Computed values

At the HSE06 level, an isolated sheet of orthorhombic Al2 I2 P2 Zn1 [Fmm2] (2 layers thick) shows a calculated smallest direct gap of 2.144 eV.
According to r2SCAN+D3(BJ), orthorhombic ordered Sn0.5Si0.5O2(110) surface [C2221] (5.1 Å slab) has a calculated smallest direct gap of 3.623 eV.